WC gives a TaGaSrO5(010) slab [C2/c, no. 15] (film thickness 9.2 Å) a CBM depth below vacuum of 4.01 eV.
DFT-LDA predicts that L12 Pd3V has a density of electronic states g(E) within roughly 0.4 eV on either side of the Fermi level of 1.025 states/eV per atom, a spin polarization around the Fermi energy of 71.63 % and a largest local magnetic moment (spin contribution) of 1.172 μB.
rVV10 gives HfZr2Se3Te3 [Cm] a bulk modulus of 29 GPa.
r²SCAN+D3(BJ) predicts that a substitutional cadmium impurity at the vanadium site (Cd_V) in MoNbV2S8 [Imm2, no. 44] (on 1 of 4 sublattice sites) (remark: doubtful: it includes the strain energy of another functional's geometry) has an energy of substitution of 4.53 eV.